At the vdW-DF-cx level, monoclinic La3Y2LuSb3As3 (space group Cm) shows a computed bandgap energy of 0.00 eV. At the r²SCAN level, Ba5Bi2OTe (space group P4/mmm) shows a lowest Γ-point phonon frequency excluding acoustic modes (imaginary reported as negative) of -42.68 1/cm. According to HSE, rhombohedral ordered SnSe0.5Te0.5 (space group R-3m) (on the lattice of Pb2SeTe) has a computed direct band gap of 0.280 eV. At the HSE level, GaAl3N2As2 (space group Cmm2) shows a near-Fermi-level density of states (DOS, window half-width ≈ 0.4 eV) of 0.109 states/eV per atom. According to GGA-PBEsol, tetragonal CaHf2Ir2 (space group I4/mmm) (remark: without LO-TO splitting) has a top zone-centre optical mode of 205 1/cm. According to HSE06+BSE, tetragonal BiAlO3 (space group P4mm) (at 5 GPa) has an index of refraction at 589 nm (excitons included) of 2.603. According to r²SCAN, cubic BP (-1.6% uniaxial strain along [001]) has an energy relative to the unstrained structure of 3.146 meV atom⁻¹ and a uniaxial stress (tension positive) of -5.377 GPa. According to LDA, orthorhombic Cd2Zn3S2Se3 (space group Imm2) (remark: doubtful: it includes the strain energy of another functional's geometry) has a formation energy of -0.66 eV per atom.